First-principles data

* bare α-quartz SiO2(0001), closed by siloxane bridges, band of the antisymmetric Hf-N stretch of N bonded to two C and Hf (mixed with the rock of CH3 bonded to C; 2 modes per cell) at the reacting site after the step Hf(NEtMe)4 → Hf(NEtMe)3* + NEtMe*, 1.4 nm² cell: r2SCAN+rVV10 (remark: not checked against measurements; the product may have lower forms) integrated IR absorption intensity per cell, polarised along the surface normal 12 km/mol
* otherwise H-terminated Si(110), band of the bend of SiH bonded to Ge and two Si (2 modes per cell) at the reacting site before the step Br* + H* → HBr(g) (at two bonded surface atoms (Ge-Br and Ge-H)), 1.3 nm² cell: rev-vdW-DF2 (remark: not checked against measurements) integrated IR absorption intensity per cell, polarised along the surface normal 1.3 km/mol